Simulation summary

clean Ru(0001), reaction MoCl5 → MoCl4* + Cl* at a full inhibitor layer of aniline (bound by aniline → C6H6N* + ½ H2; 1.9 per nm²), lateral cell area 1.57 nm², under 10 Pa of gas
functional: transition-state theory on rev-vdW-DF2//r2SCAN+rVV10
remark: not checked against measurements; an unconfirmed saddle; the inhibitors move aside, over an unknown barrier; with estimated vibrations
log10 of the reaction probability at 400 °C: 0.0